Calculated properties

crystal & case & theory & remark & log10 of the net rate per site in s⁻¹, ignoring competing reactions (150 °C) & log10 of the net rate per site in s⁻¹, ignoring competing reactions (250 °C) & log10 of the net rate per site in s⁻¹, ignoring competing reactions (350 °C) & log10 of the net rate per site in s⁻¹, ignoring competing reactions (450 °C) \\
\hline
methylated amorphous SiO$_{2}$ with 2.8 Si-CH$_{3}$/nm² and 1.4 OH/nm² (model of SiOCH) & reaction O-H* + Ru(dmbd)(CO)3 → O-Ru(CO)3(dmbd·H)* (Ru(dmbd)(CO)3 = tricarbonyl(2,3-dimethylbutadiene)ruthenium), 1.45 nm² periodic slab, gas held at 10 Pa & transition-state theory on ωB97M-V//r2SCAN+rVV10 & r2SCAN+rVV10 missed its lab check on sticking probabilities; a lower path may exist; one patch of a glass that a learned potential made; the product can fall back, so it assumes a further step that takes 1 s; the slab may have a lower form & -8.7 & -9.1 & -10.1 & -10.8 \\